According to r²SCAN, YNbO2(TeO3)2 (#64) (remark: has imaginary modes) has an optical dielectric constant of 4.59, a n of 2.14, a birefringence magnitude of 0.202, an electronic zero-frequency reflectivity R(0) of 0.132, an electronic contribution to the polarizability of 21.8 Å³ per formula unit and a highest polar LO phonon frequency of 826 cm^-1. At the HSE level, the tellurium 3d5/2 core state in ordered CdTe0.5Se0.5 (#115) shows a binding energy with respect to the top of the valence band of 568.70 eV.